Relaxed structures from a DFT study of these cases:
- a 2-atom In cluster on β-Si3N4(10-10) with 4.5 NH2 and 4.5 NH per nm²
- a single In adatom on β-Si3N4(10-10) with 4.5 NH2 and 4.5 NH per nm²
- a 3-atom In cluster on β-Si3N4(10-10) with 4.5 NH2 and 4.5 NH per nm²
- a 4-atom In cluster on β-Si3N4(10-10) with 4.5 NH2 and 4.5 NH per nm²
- a 5-atom In cluster on β-Si3N4(10-10) with 4.5 NH2 and 4.5 NH per nm²
- a 6-atom In cluster on β-Si3N4(10-10) with 4.5 NH2 and 4.5 NH per nm²

They can include metastable forms and reference structures, such as a clean host or a free molecule. Learned potentials proposed many of the starting structures, and made any amorphous part.

A slab (H30InN54Si36, net moment 1 μB), relaxed in r2SCAN+rVV10 with the first 48 atoms held:
121
Lattice="11.5584 0 0 -1.5723 11.451 0 0 0 27.6" pbc="T T F"
H 10.956 0.417 2
H 8.768 2.326 2
H 6.58 4.234 2
H 4.391 6.142 2
H 2.203 8.051 2
H 0.014 9.96 2
H 4.838 0.961 3.159
H 2.649 2.87 3.159
H 0.461 4.778 3.159
H 9.831 6.686 3.159
H 7.642 8.595 3.159
H 5.454 10.504 3.159
Si 10.872 0.317 3.477
Si 8.683 2.225 3.477
Si 6.495 4.134 3.477
Si 4.306 6.042 3.477
Si 2.118 7.951 3.477
Si -0.071 9.859 3.477
N 5.232 0.477 3.956
N 9.247 0.663 3.975
N 3.044 2.386 3.956
N 7.058 2.571 3.975
N 0.855 4.294 3.956
N 4.87 4.48 3.975
N 10.225 6.203 3.956
N 2.681 6.388 3.975
N 8.037 8.111 3.956
N 0.493 8.297 3.975
N 5.848 10.02 3.956
N 9.863 10.205 3.975
N 0.355 1.511 4.179
N 9.725 3.42 4.179
N 7.536 5.328 4.179
N 5.348 7.237 4.179
N 3.159 9.145 4.179
N 0.971 11.054 4.179
Si 1.998 1.186 4.629
Si -0.19 3.095 4.629
Si 9.18 5.004 4.629
Si 6.991 6.912 4.629
Si 4.803 8.82 4.629
Si 2.614 10.729 4.629
Si 6.138 1.516 4.997
Si 3.95 3.425 4.997
Si 1.761 5.333 4.997
Si -0.427 7.242 4.997
Si 8.943 9.15 4.997
Si 6.754 11.059 4.997
N 7.25 0.596 5.945
N 2.873 4.415 5.948
N 0.683 6.324 5.947
N 10.055 8.231 5.944
N 7.872 10.148 5.938
N 5.06 2.503 5.951
N 2.116 1.265 6.358
N -0.068 3.17 6.36
N 9.307 5.082 6.359
N 7.119 7.005 6.365
N 4.933 8.912 6.36
N 2.724 10.803 6.352
Si 3.233 0.34 7.31
Si 1.046 2.247 7.317
Si 10.419 4.154 7.315
Si 8.232 6.062 7.307
Si 6.035 7.988 7.317
Si 3.844 9.885 7.307
Si 7.363 0.726 7.67
Si 5.181 2.633 7.679
Si 2.993 4.542 7.676
Si 0.806 6.452 7.675
Si 10.189 8.363 7.666
Si 7.994 10.276 7.658
N 9.001 0.388 8.139
N 2.438 6.119 8.148
N 9.624 9.936 8.13
N 6.816 2.299 8.163
N 4.628 4.211 8.157
N 0.254 8.03 8.151
N 4.135 1.421 8.296
N 1.944 3.332 8.302
N -0.247 5.244 8.304
N 9.127 7.156 8.303
N 4.766 10.952 8.268
N 0.16 1.213 8.399
N 9.531 3.116 8.387
N 7.34 5.029 8.369
N 5.144 6.938 8.363
N 2.96 8.847 8.371
N 7.002 9.021 8.352
N 0.775 10.762 8.388
H 7.671 8.37 8.784
Si 10.083 1.537 8.866
Si 7.898 3.456 8.859
Si 5.711 5.368 8.859
Si 3.518 7.274 8.857
Si 1.336 9.184 8.868
Si -0.858 11.081 8.858
H 4.372 1.066 9.213
H 2.257 2.926 9.174
H 0.084 4.825 9.163
H 9.471 6.732 9.156
H 4.784 10.771 9.273
N -0.916 10.774 10.549
N 9.969 1.233 10.564
N 7.865 3.214 10.57
N 5.681 5.122 10.567
N 3.471 6.995 10.561
N 1.319 8.921 10.571
H 2.548 7.182 10.94
In 6.72 9.851 10.906
H 9.116 1.625 10.959
H 6.951 3.411 10.966
H 4.784 5.386 10.966
H 0.434 9.182 10.992
H 9.72 10.714 10.963
H 10.762 1.519 11.123
H 8.55 3.762 11.078
H 6.409 5.618 11.069
H 4.131 7.565 11.081
H 2.075 9.37 11.073
H -0.302 11.316 11.143

A slab (H30InN54Si36, net moment 1 μB), relaxed in r2SCAN+rVV10 with the first 48 atoms held:
121
Lattice="11.5584 0 0 -1.5723 11.451 0 0 0 27.6" pbc="T T F"
H 10.956 0.417 2
H 8.768 2.326 2
H 6.58 4.234 2
H 4.391 6.142 2
H 2.203 8.051 2
H 0.014 9.96 2
H 4.838 0.961 3.159
H 2.649 2.87 3.159
H 0.461 4.778 3.159
H 9.831 6.686 3.159
H 7.642 8.595 3.159
H 5.454 10.504 3.159
Si 10.872 0.317 3.477
Si 8.683 2.225 3.477
Si 6.495 4.134 3.477
Si 4.306 6.042 3.477
Si 2.118 7.951 3.477
Si -0.071 9.859 3.477
N 5.232 0.477 3.956
N 9.247 0.663 3.975
N 3.044 2.386 3.956
N 7.058 2.571 3.975
N 0.855 4.294 3.956
N 4.87 4.48 3.975
N 10.225 6.203 3.956
N 2.681 6.388 3.975
N 8.037 8.111 3.956
N 0.493 8.297 3.975
N 5.848 10.02 3.956
N 9.863 10.205 3.975
N 0.355 1.511 4.179
N 9.725 3.42 4.179
N 7.536 5.328 4.179
N 5.348 7.237 4.179
N 3.159 9.145 4.179
N 0.971 11.054 4.179
Si 1.998 1.186 4.629
Si -0.19 3.095 4.629
Si 9.18 5.004 4.629
Si 6.991 6.912 4.629
Si 4.803 8.82 4.629
Si 2.614 10.729 4.629
Si 6.138 1.516 4.997
Si 3.95 3.425 4.997
Si 1.761 5.333 4.997
Si -0.427 7.242 4.997
Si 8.943 9.15 4.997
Si 6.754 11.059 4.997
N 7.249 0.596 5.944
N 5.067 2.514 5.939
N 2.873 4.413 5.945
N 10.053 8.23 5.947
N 7.863 10.139 5.946
N 0.684 6.321 5.95
N 2.127 1.278 6.36
N -0.08 3.169 6.353
N 9.298 5.082 6.358
N 7.114 6.989 6.359
N 4.93 8.899 6.358
N 2.743 10.822 6.365
Si 3.23 0.353 7.316
Si 1.04 2.251 7.308
Si 10.415 4.158 7.31
Si 8.229 6.066 7.316
Si 6.044 7.972 7.316
Si 3.855 9.878 7.306
Si 7.386 0.731 7.665
Si 5.19 2.645 7.659
Si 2.987 4.543 7.671
Si 0.805 6.452 7.678
Si 10.176 8.36 7.675
Si 7.988 10.27 7.673
N 6.82 2.304 8.131
N 4.624 4.206 8.139
N 9.008 0.395 8.152
N 2.439 6.116 8.163
N 0.251 8.028 8.161
N 9.619 9.934 8.15
N 1.964 3.316 8.269
N -0.24 5.238 8.296
N 9.127 7.151 8.302
N 6.935 9.063 8.303
N 4.75 10.975 8.302
N 0.157 1.215 8.375
N 4.201 1.383 8.352
N 9.53 3.129 8.388
N 7.342 5.031 8.395
N 5.155 6.934 8.386
N 2.964 8.846 8.371
N 0.769 10.758 8.37
H 4.884 0.726 8.758
Si 10.089 1.55 8.867
Si 7.897 3.449 8.859
Si 5.707 5.354 8.864
Si 3.523 7.272 8.861
Si 1.335 9.186 8.862
Si -0.86 11.09 8.858
H -0.007 4.886 9.214
H 9.439 6.745 9.174
H 7.267 8.644 9.162
H 5.087 10.556 9.159
H 1.984 3.13 9.273
N 10.067 1.282 10.568
N 7.846 3.149 10.551
N 5.607 5.048 10.562
N 3.486 7.022 10.569
N 1.306 8.94 10.569
N -0.916 10.801 10.559
In 3.839 2.024 10.902
H 9.714 10.979 10.931
H 9.18 1.536 10.991
H 6.923 3.163 10.969
H 4.733 5.389 10.954
H 2.576 7.23 10.968
H 0.41 9.2 10.97
H 10.822 1.726 11.077
H 8.49 3.675 11.127
H 6.377 5.396 11.118
H 4.181 7.553 11.081
H 2.035 9.435 11.071
H -0.268 11.377 11.088

A slab (H30InN54Si36, net moment 1 μB), relaxed in r2SCAN+rVV10 with the first 48 atoms held:
121
Lattice="11.5584 0 0 -1.5723 11.451 0 0 0 27.6" pbc="T T F"
H 10.956 0.417 2
H 8.768 2.326 2
H 6.58 4.234 2
H 4.391 6.142 2
H 2.203 8.051 2
H 0.014 9.96 2
H 4.838 0.961 3.159
H 2.649 2.87 3.159
H 0.461 4.778 3.159
H 9.831 6.686 3.159
H 7.642 8.595 3.159
H 5.454 10.504 3.159
Si 10.872 0.317 3.477
Si 8.683 2.225 3.477
Si 6.495 4.134 3.477
Si 4.306 6.042 3.477
Si 2.118 7.951 3.477
Si -0.071 9.859 3.477
N 5.232 0.477 3.956
N 9.247 0.663 3.975
N 3.044 2.386 3.956
N 7.058 2.571 3.975
N 0.855 4.294 3.956
N 4.87 4.48 3.975
N 10.225 6.203 3.956
N 2.681 6.388 3.975
N 8.037 8.111 3.956
N 0.493 8.297 3.975
N 5.848 10.02 3.956
N 9.863 10.205 3.975
N 0.355 1.511 4.179
N 9.725 3.42 4.179
N 7.536 5.328 4.179
N 5.348 7.237 4.179
N 3.159 9.145 4.179
N 0.971 11.054 4.179
Si 1.998 1.186 4.629
Si -0.19 3.095 4.629
Si 9.18 5.004 4.629
Si 6.991 6.912 4.629
Si 4.803 8.82 4.629
Si 2.614 10.729 4.629
Si 6.138 1.516 4.997
Si 3.95 3.425 4.997
Si 1.761 5.333 4.997
Si -0.427 7.242 4.997
Si 8.943 9.15 4.997
Si 6.754 11.059 4.997
N 7.25 0.598 5.944
N 5.065 2.512 5.94
N 2.878 4.419 5.949
N 10.054 8.232 5.946
N 7.866 10.142 5.946
N 0.687 6.324 5.951
N 2.129 1.278 6.357
N -0.078 3.171 6.353
N 9.3 5.084 6.359
N 7.115 6.99 6.36
N 4.931 8.903 6.358
N 2.743 10.819 6.356
Si 3.239 0.352 7.311
Si 1.046 2.254 7.305
Si 10.42 4.162 7.309
Si 8.234 6.071 7.313
Si 6.049 7.984 7.309
Si 3.859 9.894 7.304
Si 7.378 0.725 7.668
Si 5.186 2.628 7.662
Si 2.989 4.543 7.676
Si 0.806 6.452 7.681
Si 10.176 8.364 7.673
Si 7.991 10.273 7.674
N 9.009 0.399 8.149
N 6.82 2.301 8.133
N 0.251 8.029 8.148
N 9.623 9.94 8.149
N 4.631 4.202 8.15
N 2.443 6.118 8.177
N 4.161 1.411 8.313
N 1.946 3.336 8.271
N -0.243 5.244 8.302
N 9.129 7.153 8.305
N 6.946 9.06 8.305
N 4.762 10.967 8.301
N 0.158 1.22 8.371
N 9.529 3.133 8.383
N 7.342 5.031 8.388
N 5.151 6.94 8.371
N 2.962 8.856 8.36
N 0.773 10.758 8.361
Si 7.894 3.447 8.847
Si 5.711 5.371 8.841
Si 3.521 7.291 8.845
Si 1.332 9.187 8.847
Si 10.091 1.554 8.856
Si -0.852 11.097 8.851
H 4.613 0.903 9.066
H 7.3 8.622 9.146
H 0.034 4.86 9.195
H 9.468 6.729 9.158
H 5.102 10.54 9.152
H 2.008 3.138 9.267
N 7.801 3.16 10.534
N 10.066 1.288 10.562
N 5.558 5.149 10.574
N 3.527 7.108 10.571
N 1.285 8.925 10.552
N -0.888 10.836 10.557
H 4.878 5.818 10.949
H 0.376 9.167 10.937
H 9.17 1.527 10.972
H 6.921 2.864 10.954
H 2.592 7.167 10.962
H 4.078 7.829 11.027
H 9.765 11.07 10.953
H 10.793 1.78 11.069
In 4.123 3.051 11.122
H 6.427 5.16 11.09
H 1.989 9.435 11.073
H -0.179 11.354 11.065
H 8.381 3.67 11.184

A slab (H30InN54Si36, net moment 1 μB), relaxed in r2SCAN+rVV10 with the first 48 atoms held:
121
Lattice="11.5584 0 0 -1.5723 11.451 0 0 0 27.6" pbc="T T F"
H 10.956 0.417 2
H 8.768 2.326 2
H 6.58 4.234 2
H 4.391 6.142 2
H 2.203 8.051 2
H 0.014 9.96 2
H 4.838 0.961 3.159
H 2.649 2.87 3.159
H 0.461 4.778 3.159
H 9.831 6.686 3.159
H 7.642 8.595 3.159
H 5.454 10.504 3.159
Si 10.872 0.317 3.477
Si 8.683 2.225 3.477
Si 6.495 4.134 3.477
Si 4.306 6.042 3.477
Si 2.118 7.951 3.477
Si -0.071 9.859 3.477
N 5.232 0.477 3.956
N 9.247 0.663 3.975
N 3.044 2.386 3.956
N 7.058 2.571 3.975
N 0.855 4.294 3.956
N 4.87 4.48 3.975
N 10.225 6.203 3.956
N 2.681 6.388 3.975
N 8.037 8.111 3.956
N 0.493 8.297 3.975
N 5.848 10.02 3.956
N 9.863 10.205 3.975
N 0.355 1.511 4.179
N 9.725 3.42 4.179
N 7.536 5.328 4.179
N 5.348 7.237 4.179
N 3.159 9.145 4.179
N 0.971 11.054 4.179
Si 1.998 1.186 4.629
Si -0.19 3.095 4.629
Si 9.18 5.004 4.629
Si 6.991 6.912 4.629
Si 4.803 8.82 4.629
Si 2.614 10.729 4.629
Si 6.138 1.516 4.997
Si 3.95 3.425 4.997
Si 1.761 5.333 4.997
Si -0.427 7.242 4.997
Si 8.943 9.15 4.997
Si 6.754 11.059 4.997
N 7.251 0.601 5.947
N 5.063 2.511 5.946
N 2.875 4.415 5.94
N 0.686 6.32 5.942
N 10.063 8.234 5.95
N 7.868 10.143 5.947
N 2.121 1.271 6.361
N -0.06 3.195 6.358
N 9.29 5.086 6.352
N 7.106 6.994 6.355
N 4.931 8.91 6.358
N 2.735 10.814 6.363
Si 3.249 0.367 7.314
Si 1.057 2.273 7.311
Si 10.424 4.183 7.307
Si 8.237 6.085 7.31
Si 6.055 7.995 7.31
Si 3.867 9.902 7.31
Si 7.381 0.741 7.673
Si 5.195 2.649 7.671
Si 3.004 4.545 7.66
Si 0.814 6.462 7.663
Si 10.188 8.363 7.681
Si 7.998 10.279 7.672
N 9.018 0.41 8.148
N 6.829 2.32 8.143
N 4.638 4.227 8.146
N 2.455 6.124 8.116
N 0.285 8.044 8.147
N 9.639 9.951 8.138
N 4.159 1.435 8.308
N 1.981 3.33 8.294
N -0.223 5.258 8.273
N 9.14 7.162 8.28
N 6.95 9.076 8.303
N 4.762 10.982 8.305
N 0.161 1.238 8.378
N 9.532 3.153 8.378
N 7.341 5.058 8.386
N 5.157 6.967 8.388
N 2.976 8.861 8.378
N 0.783 10.79 8.403
Si 10.088 1.578 8.848
Si 5.712 5.386 8.849
Si 3.515 7.28 8.817
Si 1.339 9.218 8.845
Si -0.859 11.113 8.84
Si 7.902 3.48 8.857
H 4.531 0.981 9.132
H 2.295 2.913 9.159
H 7.233 8.694 9.197
H 5.097 10.556 9.159
H -0.343 5.195 9.275
H 9.193 7.003 9.284
N 3.28 7.054 10.522
N 10.034 1.33 10.562
N 7.852 3.204 10.561
N 5.666 5.112 10.556
N 1.234 9.099 10.589
N -0.987 10.891 10.57
H 2.797 6.227 10.836
H 9.106 1.52 10.93
H 6.939 3.427 10.945
H 1.884 8.374 10.904
H 9.672 11.285 10.871
H 4.762 5.163 10.998
H 10.682 1.92 11.073
H 8.54 3.737 11.082
H 6.335 5.641 11.103
H 1.499 9.955 11.063
H -0.276 11.38 11.104
H 3.981 7.346 11.187
In -0.954 8.632 11.789

A slab (H30InN54Si36, net moment 1 μB), relaxed in PBEsol with the first 48 atoms held:
121
Lattice="11.5584 0 0 -1.5723 11.451 0 0 0 27.6" pbc="T T F"
H 10.956 0.417 2
H 8.768 2.326 2
H 6.58 4.234 2
H 4.391 6.142 2
H 2.203 8.051 2
H 0.014 9.96 2
H 4.838 0.961 3.159
H 2.649 2.87 3.159
H 0.461 4.778 3.159
H 9.831 6.686 3.159
H 7.642 8.595 3.159
H 5.454 10.504 3.159
Si 10.872 0.317 3.477
Si 8.683 2.225 3.477
Si 6.495 4.134 3.477
Si 4.306 6.042 3.477
Si 2.118 7.951 3.477
Si -0.071 9.859 3.477
N 5.232 0.477 3.956
N 9.247 0.663 3.975
N 3.044 2.386 3.956
N 7.058 2.571 3.975
N 0.855 4.294 3.956
N 4.87 4.48 3.975
N 10.225 6.203 3.956
N 2.681 6.388 3.975
N 8.037 8.111 3.956
N 0.493 8.297 3.975
N 5.848 10.02 3.956
N 9.863 10.205 3.975
N 0.355 1.511 4.179
N 9.725 3.42 4.179
N 7.536 5.328 4.179
N 5.348 7.237 4.179
N 3.159 9.145 4.179
N 0.971 11.054 4.179
Si 1.998 1.186 4.629
Si -0.19 3.095 4.629
Si 9.18 5.004 4.629
Si 6.991 6.912 4.629
Si 4.803 8.82 4.629
Si 2.614 10.729 4.629
Si 6.138 1.516 4.997
Si 3.95 3.425 4.997
Si 1.761 5.333 4.997
Si -0.427 7.242 4.997
Si 8.943 9.15 4.997
Si 6.754 11.059 4.997
N 7.254 0.602 5.949
N 5.07 2.516 5.944
N 2.877 4.42 5.955
N 0.69 6.327 5.957
N 10.058 8.237 5.952
N 7.87 10.146 5.952
N 2.133 1.28 6.363
N -0.076 3.172 6.36
N 9.302 5.084 6.367
N 7.118 6.99 6.368
N 4.936 8.905 6.364
N 2.748 10.823 6.364
Si 3.245 0.36 7.325
Si 1.052 2.258 7.318
Si 10.425 4.166 7.324
Si 8.239 6.075 7.329
Si 6.055 7.987 7.323
Si 3.866 9.9 7.315
Si 7.384 0.729 7.678
Si 5.191 2.631 7.671
Si 2.992 4.545 7.687
Si 0.809 6.455 7.692
Si 10.179 8.367 7.684
Si 7.994 10.275 7.685
N 6.828 2.306 8.142
N 9.014 0.402 8.165
N 4.636 4.206 8.157
N 2.447 6.122 8.193
N 0.255 8.032 8.164
N 9.627 9.943 8.164
N 4.184 1.402 8.346
N 1.951 3.335 8.299
N -0.244 5.249 8.332
N 9.134 7.154 8.338
N 6.954 9.058 8.339
N 4.772 10.964 8.333
N 0.164 1.223 8.391
N 9.535 3.137 8.409
N 7.35 5.037 8.421
N 5.158 6.944 8.395
N 2.968 8.862 8.379
N 0.778 10.762 8.379
Si 10.096 1.556 8.886
Si 7.898 3.449 8.881
Si 5.713 5.371 8.873
Si 3.527 7.296 8.87
Si 1.336 9.191 8.873
Si -0.847 11.099 8.878
H 4.738 0.825 8.997
H 9.574 6.656 9.117
H 7.409 8.547 9.102
H 5.22 10.459 9.104
H 0.115 4.802 9.179
H 2.072 3.102 9.298
N 10.066 1.288 10.599
N 7.793 3.139 10.572
N 5.51 5.143 10.601
N 3.525 7.122 10.606
N 1.276 8.933 10.586
N -0.895 10.839 10.592
H 4.786 5.816 10.939
H 0.349 9.215 10.943
H 9.152 1.571 10.98
H 6.882 2.837 10.961
H 2.572 7.236 10.978
H 4.095 7.85 11.049
H 9.736 11.102 10.959
H 10.793 1.809 11.097
In 4.165 2.984 11.064
H 1.978 9.473 11.099
H -0.196 11.396 11.092
H 8.33 3.699 11.233
H 6.367 5.179 11.154

A slab (H30InN54Si36, net moment 1 μB), relaxed in rev-vdW-DF2 with the first 48 atoms held:
121
Lattice="11.5584 0 0 -1.5723 11.451 0 0 0 27.6" pbc="T T F"
H 10.956 0.417 2
H 8.768 2.326 2
H 6.58 4.234 2
H 4.391 6.142 2
H 2.203 8.051 2
H 0.014 9.96 2
H 4.838 0.961 3.159
H 2.649 2.87 3.159
H 0.461 4.778 3.159
H 9.831 6.686 3.159
H 7.642 8.595 3.159
H 5.454 10.504 3.159
Si 10.872 0.317 3.477
Si 8.683 2.225 3.477
Si 6.495 4.134 3.477
Si 4.306 6.042 3.477
Si 2.118 7.951 3.477
Si -0.071 9.859 3.477
N 5.232 0.477 3.956
N 9.247 0.663 3.975
N 3.044 2.386 3.956
N 7.058 2.571 3.975
N 0.855 4.294 3.956
N 4.87 4.48 3.975
N 10.225 6.203 3.956
N 2.681 6.388 3.975
N 8.037 8.111 3.956
N 0.493 8.297 3.975
N 5.848 10.02 3.956
N 9.863 10.205 3.975
N 0.355 1.511 4.179
N 9.725 3.42 4.179
N 7.536 5.328 4.179
N 5.348 7.237 4.179
N 3.159 9.145 4.179
N 0.971 11.054 4.179
Si 1.998 1.186 4.629
Si -0.19 3.095 4.629
Si 9.18 5.004 4.629
Si 6.991 6.912 4.629
Si 4.803 8.82 4.629
Si 2.614 10.729 4.629
Si 6.138 1.516 4.997
Si 3.95 3.425 4.997
Si 1.761 5.333 4.997
Si -0.427 7.242 4.997
Si 8.943 9.15 4.997
Si 6.754 11.059 4.997
N 5.066 2.513 5.95
N 7.252 0.599 5.954
N 2.879 4.421 5.957
N 0.689 6.325 5.962
N 10.055 8.233 5.956
N 7.868 10.143 5.957
N 2.13 1.28 6.368
N -0.079 3.171 6.364
N 9.298 5.083 6.37
N 7.115 6.989 6.371
N 4.931 8.903 6.369
N 2.743 10.82 6.367
Si 3.248 0.364 7.334
Si 1.055 2.265 7.327
Si 10.428 4.172 7.331
Si 8.242 6.081 7.337
Si 6.058 7.993 7.332
Si 3.868 9.905 7.325
Si 7.393 0.741 7.685
Si 5.201 2.645 7.677
Si 3.004 4.56 7.69
Si 0.82 6.467 7.698
Si 10.19 8.379 7.69
Si 8.005 10.289 7.691
N 9.028 0.42 8.168
N 6.839 2.322 8.151
N 4.651 4.225 8.16
N 2.461 6.138 8.199
N 0.27 8.049 8.166
N 9.642 9.96 8.166
N 4.176 1.425 8.343
N 1.959 3.351 8.297
N -0.233 5.259 8.328
N 9.139 7.169 8.332
N 6.956 9.075 8.333
N 4.773 10.982 8.328
N 0.178 1.243 8.427
N 9.548 3.155 8.44
N 7.362 5.054 8.449
N 5.171 6.962 8.428
N 2.981 8.88 8.415
N 0.792 10.781 8.417
Si 10.104 1.569 8.909
Si 7.907 3.462 8.901
Si 5.723 5.383 8.895
Si 3.536 7.308 8.899
Si 1.345 9.203 8.899
Si -0.839 11.112 8.902
H 4.639 0.905 9.095
H 0.023 4.885 9.241
H 9.467 6.747 9.202
H 7.302 8.638 9.188
H 5.108 10.553 9.192
H 2.002 3.166 9.305
N 10.058 1.278 10.622
N 7.792 3.144 10.592
N 5.533 5.135 10.63
N 3.52 7.109 10.635
N 1.27 8.916 10.61
N -0.902 10.825 10.615
H 9.143 1.518 11.015
H 6.897 2.832 10.993
H 4.828 5.801 10.998
H 2.568 7.17 11.011
H 0.343 9.159 10.978
H 9.731 11.057 10.993
H 10.774 1.788 11.146
H 4.069 7.836 11.105
H -0.206 11.358 11.144
In 4.096 3.004 11.199
H 6.396 5.156 11.174
H 1.964 9.438 11.151
H 8.348 3.671 11.263

A slab (H30In2N54Si36), relaxed in r2SCAN+rVV10 with the first 48 atoms held:
122
Lattice="11.5584 0 0 -1.5723 11.451 0 0 0 27.6" pbc="T T F"
H 10.956 0.417 2
H 8.768 2.326 2
H 6.58 4.234 2
H 4.391 6.142 2
H 2.203 8.051 2
H 0.014 9.96 2
H 4.838 0.961 3.159
H 2.649 2.87 3.159
H 0.461 4.778 3.159
H 9.831 6.686 3.159
H 7.642 8.595 3.159
H 5.454 10.504 3.159
Si 10.872 0.317 3.477
Si 8.683 2.225 3.477
Si 6.495 4.134 3.477
Si 4.306 6.042 3.477
Si 2.118 7.951 3.477
Si -0.071 9.859 3.477
N 5.232 0.477 3.956
N 9.247 0.663 3.975
N 3.044 2.386 3.956
N 7.058 2.571 3.975
N 0.855 4.294 3.956
N 4.87 4.48 3.975
N 10.225 6.203 3.956
N 2.681 6.388 3.975
N 8.037 8.111 3.956
N 0.493 8.297 3.975
N 5.848 10.02 3.956
N 9.863 10.205 3.975
N 0.355 1.511 4.179
N 9.725 3.42 4.179
N 7.536 5.328 4.179
N 5.348 7.237 4.179
N 3.159 9.145 4.179
N 0.971 11.054 4.179
Si 1.998 1.186 4.629
Si -0.19 3.095 4.629
Si 9.18 5.004 4.629
Si 6.991 6.912 4.629
Si 4.803 8.82 4.629
Si 2.614 10.729 4.629
Si 6.138 1.516 4.997
Si 3.95 3.425 4.997
Si 1.761 5.333 4.997
Si -0.427 7.242 4.997
Si 8.943 9.15 4.997
Si 6.754 11.059 4.997
N 7.248 0.596 5.95
N 5.061 2.506 5.947
N 2.872 4.415 5.946
N 0.686 6.323 5.94
N 10.061 8.242 5.945
N 7.874 10.145 5.947
N 2.121 1.261 6.359
N -0.062 3.181 6.356
N 9.311 5.101 6.362
N 7.121 7.007 6.356
N 4.907 8.894 6.352
N 2.728 10.803 6.359
Si 3.238 0.342 7.313
Si 1.052 2.252 7.306
Si 10.419 4.16 7.304
Si 8.22 6.078 7.31
Si 6.035 7.982 7.302
Si 3.848 9.883 7.311
Si 7.367 0.724 7.68
Si 5.182 2.633 7.677
Si 2.999 4.542 7.673
Si 0.82 6.449 7.659
Si 10.176 8.362 7.669
Si 7.978 10.269 7.677
N 4.627 4.209 8.149
N 2.443 6.118 8.148
N 0.254 8.019 8.128
N 9.002 0.392 8.158
N 6.815 2.301 8.158
N 9.614 9.924 8.176
N 4.131 1.425 8.302
N 1.941 3.339 8.297
N -0.233 5.24 8.315
N 9.174 7.112 8.34
N 6.947 9.051 8.264
N 4.746 10.963 8.298
N 0.155 1.214 8.362
N 9.526 3.122 8.356
N 7.331 5.031 8.357
N 5.149 6.942 8.36
N 2.956 8.844 8.381
N 0.772 10.751 8.385
Si 10.084 1.552 8.847
H 9.806 6.483 8.845
Si 1.329 9.175 8.845
Si -0.86 11.097 8.849
Si 7.899 3.463 8.853
Si 5.706 5.369 8.852
Si 3.527 7.269 8.858
H 0.217 4.739 9.076
H 4.438 1.023 9.178
H 2.232 2.951 9.184
H 4.982 10.611 9.216
H 6.975 8.846 9.266
N 3.499 7.035 10.543
N 10.049 1.302 10.554
N 7.886 3.229 10.56
N 5.671 5.07 10.552
N 1.191 8.915 10.571
N -0.895 10.884 10.571
H 9.132 1.488 10.948
H 4.739 5.183 10.934
In 8.717 7.886 10.945
H 9.738 11.095 10.94
H 1.326 0.052 11.049
H 7.002 3.521 10.969
H 8.639 3.699 11.049
H 2.676 6.705 11.043
H 0.467 9.514 10.97
H 10.725 1.854 11.07
H 6.282 5.697 11.071
H 4.21 7.429 11.141
H 2.062 8.968 11.081
In 0.016 6.674 11.288

A slab (H30In2N54Si36), relaxed in r2SCAN+rVV10 with the first 48 atoms held:
122
Lattice="11.5584 0 0 -1.5723 11.451 0 0 0 27.6" pbc="T T F"
H 10.956 0.417 2
H 8.768 2.326 2
H 6.58 4.234 2
H 4.391 6.142 2
H 2.203 8.051 2
H 0.014 9.96 2
H 4.838 0.961 3.159
H 2.649 2.87 3.159
H 0.461 4.778 3.159
H 9.831 6.686 3.159
H 7.642 8.595 3.159
H 5.454 10.504 3.159
Si 10.872 0.317 3.477
Si 8.683 2.225 3.477
Si 6.495 4.134 3.477
Si 4.306 6.042 3.477
Si 2.118 7.951 3.477
Si -0.071 9.859 3.477
N 5.232 0.477 3.956
N 9.247 0.663 3.975
N 3.044 2.386 3.956
N 7.058 2.571 3.975
N 0.855 4.294 3.956
N 4.87 4.48 3.975
N 10.225 6.203 3.956
N 2.681 6.388 3.975
N 8.037 8.111 3.956
N 0.493 8.297 3.975
N 5.848 10.02 3.956
N 9.863 10.205 3.975
N 0.355 1.511 4.179
N 9.725 3.42 4.179
N 7.536 5.328 4.179
N 5.348 7.237 4.179
N 3.159 9.145 4.179
N 0.971 11.054 4.179
Si 1.998 1.186 4.629
Si -0.19 3.095 4.629
Si 9.18 5.004 4.629
Si 6.991 6.912 4.629
Si 4.803 8.82 4.629
Si 2.614 10.729 4.629
Si 6.138 1.516 4.997
Si 3.95 3.425 4.997
Si 1.761 5.333 4.997
Si -0.427 7.242 4.997
Si 8.943 9.15 4.997
Si 6.754 11.059 4.997
N 7.257 0.609 5.944
N 5.069 2.51 5.947
N 2.872 4.413 5.949
N 0.684 6.323 5.947
N 10.054 8.232 5.946
N 7.869 10.142 5.939
N 2.102 1.259 6.352
N -0.076 3.168 6.359
N 9.303 5.079 6.359
N 7.12 6.998 6.356
N 4.934 8.918 6.362
N 2.745 10.824 6.356
Si 3.23 0.347 7.301
Si 1.044 2.248 7.311
Si 10.42 4.159 7.313
Si 8.233 6.069 7.306
Si 6.042 7.977 7.304
Si 3.843 9.894 7.31
Si 7.371 0.726 7.668
Si 5.173 2.633 7.676
Si 2.989 4.539 7.68
Si 0.805 6.45 7.677
Si 10.179 8.358 7.673
Si 8 10.264 7.659
N 9.007 0.383 8.131
N 0.25 8.026 8.147
N 9.624 9.934 8.146
N 6.81 2.289 8.174
N 4.625 4.208 8.157
N 2.438 6.117 8.154
N 4.139 1.417 8.264
N 1.941 3.328 8.299
N -0.245 5.24 8.303
N 9.123 7.154 8.297
N 6.948 9.056 8.315
N 4.793 10.932 8.338
N 0.15 1.207 8.379
N 9.523 3.114 8.381
N 7.335 5.029 8.36
N 5.147 6.937 8.354
N 2.953 8.845 8.354
N 0.772 10.759 8.359
Si 10.083 1.54 8.844
Si 7.893 3.462 8.848
Si 5.706 5.368 8.847
Si 3.522 7.278 8.851
Si 1.329 9.186 8.85
H 5.411 10.31 8.867
Si -0.85 11.084 8.857
H 7.397 8.555 9.077
H 2.194 2.963 9.207
H 0.079 4.826 9.167
H 9.421 6.761 9.18
H 4.173 1.214 9.266
N -0.879 10.847 10.541
N 9.943 1.282 10.572
N 7.854 3.249 10.572
N 5.674 5.12 10.555
N 3.507 7.041 10.558
N 1.298 8.891 10.551
H 6.931 3.483 10.934
H 4.755 5.297 10.948
H 0.368 9.015 10.935
In 5.938 0.335 10.95
H 9.215 1.877 10.967
H 8.513 3.857 11.05
H 2.622 7.33 10.966
H 9.852 10.522 11.038
H 10.813 1.347 11.083
H 6.344 5.681 11.069
H 4.258 7.511 11.05
H 1.917 9.51 11.069
H -0.176 11.255 11.14
In 7.198 10.494 11.264
